First-principles data

Compound	Symmetry	System	Functional	Remark	Result
RbZnInBr₆	P312	-	PET-OMAD-S (machine-learned potential)	-	volume per atom 34.2 A^3/atom
Sc₃Co₂Ga	P4/mmm	[001] axis strained uniaxially by -1.2%	DFT-r2SCAN	-	mean lateral strain ε_lat 0.349 %
CdAlB4	P6/mmm	-	DFT-r2SCAN	-	volumetric mass density 5.163 g/cm3; ⟨dNN⟩ 2.023 Å; a-axis lattice constant 3.059 Å
TaW₄	I4/m	-	RPA@r2SCAN	-	E_f -0.06 eV atom⁻¹
YScIn₂N₄	P4mm	-	DFT-r2SCAN	-	calculated electronic band gap 1.01 eV
Ba2SrAs2	P-3m1	-	DFT-PBEsol	doubtful: the gap is so narrow that the bands may be inverted	electron effective mass 0.37 mₑ
IrGe₂	Pnnm	-	PET-OMat-S (machine-learned potential)	-	volume per atom 17.6 A^3/atom
Mg₂CuInS₄	I4̄2m	-	DFT-PBEsol	doubtful	harmonic mean of the directional hole effective masses 0.590 mₑ
V₄Mo	R3̄m	at p = 12 GPa	DFT-PBEsol	-	volume per atom 12.7 A^3/atom
PbHg₃SeTe₃	R3m	-	DFT-PBEsol	-	E_f -0.12 eV atom⁻¹
CuAlGaS₃Br	Cm	sheared by +4.5% between the [001] and [010] axes	DFT-r2SCAN	without LO-TO splitting	top zone-centre optical mode 456 cm-1
Pt₂AgCu	P4mm	-	PET-OMAD-S (machine-learned potential)	-	modulus of rigidity (Hill average) 64.19 GPa; aggregate Young's modulus Y (VRH) 172.8 GPa; c11 321.5 GPa; c12 106.9 GPa; c13 153.0 GPa; c33 222.7 GPa
Hf₃ZrC₂N₂	Cmmm	-	DFT-PBEsol	-	E_f -1.50 eV atom⁻¹
NbRuIr₂	P4/mmm	-	HISS+SOC	-	electronic DOS in a window of about ±0.2 eV centered on the Fermi energy 0.372 states/eV per atom; avg. Fermi velocity vF 6.957 10⁵ m/s
RhCu₄Al₅	P4/m	-	PET-OMAD-S (machine-learned potential)	doubtful: it relaxed to a cell whose proportions differ from the given one's by over 8%	modulus of rigidity (Hill average) 39.98 GPa; aggregate Young's modulus Y (VRH) 108.9 GPa; c11 212.4 GPa; c12 68.24 GPa; c13 125.2 GPa; c33 131.5 GPa
Zr₃N	P6₃22	-	TM	-	volume per atom 18.1 A^3/atom